Calculated properties

formula  functional  V-O bond length in the first product (bond formed by the reaction) [angstrom]  Mayer's bond order for the new vanadium-oxygen bond in the first-listed product  partial atomic charge (Hirshfeld) on V in product 1 [e]  distance between the newly bonded H and Cl atoms in the second product [angstrom]  Mayer bond order of the new H-Cl bond in the second product
the gas-phase protolysis VOCl3 + CH3OH → VO(CH3O)Cl2 + HCl  ωB97X-D3(BJ)  1.71  1.15  0.51  1.28  0.99